Simulation summary

We ran r2SCAN on a neutral Ga vacancy defect (site 1 of 2) in orthorhombic Ga<sub>3</sub>InP<sub>2</sub>As<sub>2</sub> [No. 38] (periodic cell with 32 atoms) and found that its mean outward shift of the defect site's first shell of neighbours is -0.137 Å and its largest shift of a host atom is 0.354 Å. We ran r2SCAN on a neutral Al vacancy defect in tetragonal AlAgSiTe<sub>4</sub> [No. 82] (periodic cell with 35 atoms) and found that its mean outward shift of the defect site's first shell of neighbours is -0.456 Å and its largest shift of a host atom is 0.875 Å. We ran HSE06 on a neutral O vacancy defect (site 3 of 3) in monoclinic CaSe<sub>2</sub>O<sub>5</sub> (calcium pyroselenite) [No. 15] (periodic cell with 32 atoms) and found that its mean outward shift of the defect site's first shell of neighbours is 0.071 Å and its largest shift of a host atom is 0.831 Å. We ran r2SCAN on a neutral Ir vacancy defect in cubic CuIrMo<sub>6</sub> [No. 200] (periodic cell with 32 atoms) and found that its mean outward shift of the defect site's first shell of neighbours is -0.055 Å and its largest shift of a host atom is 0.055 Å. When a neutral Ge vacancy in ZrTiGe2Te2 [P4mm] (24-atom cell) is calculated with PBEsol, the mean outward shift of the defect site's first shell of neighbours is -0.021 Å and the largest shift of a host atom is 0.079 Å. When a neutral Rh vacancy in LaZnRhGe2 [I-4m2] (25-atom cell) is calculated with r2SCAN, the mean outward shift of the defect site's first shell of neighbours is 0.043 Å and the largest shift of a host atom is 0.135 Å. When neutral La on the Al site in tetragonal AlLaCa<sub>2</sub>N [No. 123] (periodic cell with 30 atoms) is calculated with r2SCAN, the mean outward shift of the defect site's first shell of neighbours is 0.133 Å and the largest shift of a host atom is 0.195 Å. When neutral Al on the Cu site (next to 3 Al and 9 Cu) in trigonal Al<sub>3</sub>Cu<sub>2</sub>Ag<sub>3</sub> [No. 156] (periodic cell with 32 atoms) is calculated with r2SCAN, the mean outward shift of the defect site's first shell of neighbours is 0.040 Å and the largest shift of a host atom is 0.144 Å. We ran PBEsol on a neutral Ga vacancy defect (9-fold site) in tetragonal Ga<sub>5</sub>Mg<sub>2</sub> [No. 139] (periodic cell with 28 atoms) and found that its mean outward shift of the defect site's first shell of neighbours is -0.243 Å and its largest shift of a host atom is 0.729 Å. When the neutral point defect V_Fe in orthorhombic FeNiSnO4 [Imma] (periodic cell with 28 atoms) is calculated with r2SCAN, the mean outward shift of the defect site's first shell of neighbours is 0.120 Å and the largest shift of a host atom is 0.171 Å. We ran r2SCAN on neutral Ge on the Se site in rhombohedral YLaGeSe [No. 160] (periodic cell with 28 atoms) and found that its mean outward shift of the defect site's first shell of neighbours is -0.034 Å and its largest shift of a host atom is 0.065 Å. We ran r2SCAN on a neutral Te vacancy (next to 2 Rh, 1 Ru and 1 Te) in RuRhTe4 [P21/c] (24-atom cell) and found that its mean outward shift of the defect site's first shell of neighbours is -0.005 Å and its largest shift of a host atom is 0.321 Å.